DFT results

crystal & case & method & remark & isotropic ²⁷Al hyperfine coupling a [MHz] & axial ²⁷Al hyperfine coupling b (A∥ = a + 2b) [MHz] \\
\hline
aluminum nitride (AlN) & Mg_Al-Ti_Al associate, charge -1, spin 1/2, about Cs symmetry, nucleus: Al with 4 N at 1.84 to 1.90 Å, 3.12 Å from the atom with the most spin, mean of 2 alike & PBEsol on HSE06 geometries & the isotropic part lacks core polarization & 7.42 & 0.93 \\